DFT results

1. La1 P3 Y2 [#12]: r2SCAN+rVV10 density ρ 4.65 g/cm³, energy relative to competing phases 20 meV per atom, cohesive energy Ec 5.77 eV atom⁻¹, electronic density of states at the Fermi level N(EF) 0.06 per eV per atom
2. (120) Al1 Ga1 N2 surface [#26]: r2SCAN γ_surf 2.17 J/m2
3. Ca1 F6 Mn2 [#164]: r2SCAN+U density ρ 4.01 g/cm³, energy relative to competing phases 27 meV per atom
4. Al3 O5 Zn1 [#182]: r2SCAN magnetic moment 0.00 μB per atom
5. zinc-blende SnC [F-43m]: r2SCAN+rVV10 formation enthalpy 0.71 eV atom⁻¹
6. Fe2 Ge2 Y1 [#139]: r2SCAN shear modulus G 58 GPa, tensile modulus 149 GPa
7. MgHfZn2 [I4/mmm]: r2SCAN formation enthalpy -0.20 eV atom⁻¹
8. CoTa2O7 [P-1]: r2SCAN+U+rVV10 density ρ 8.07 g/cm³
9. K2Ba2SCl4 [C2/m]: r2SCAN magnetic moment 0.00 μB per atom
10. Mo1 O6 Tl2 [#15]: r2SCAN formation enthalpy -1.34 eV atom⁻¹
11. (21-31) Al3 Ca2 Mn1 surface [#166]: r2SCAN γ_surf 1.06 J/m2
12. Cu2 V1 Zn1 [#123]: r2SCAN density ρ 8.00 g/cm³, energy relative to competing phases 40 meV per atom, cohesive energy Ec 3.51 eV atom⁻¹, electronic density of states at the Fermi level N(EF) 0.43 per eV per atom
13. Br1 Mn1 O7 Pb2 Si2 [#100]: the RPA on the spins' coupling (on r2SCAN+U's orbitals) E_AFM − EFM (RPA) -44 meV per magnetic atom
14. (110) Cs4 N6 Pt1 surface [#122]: r2SCAN+rVV10 γ_surf 0.26 J/m2
15. Nb13V2O15 [P4/mmm]: r2SCAN bulk elastic modulus 247 GPa
16. Ge1 Sb2 Sr5 [#62]: r2SCAN+rVV10 formation enthalpy -1.06 eV atom⁻¹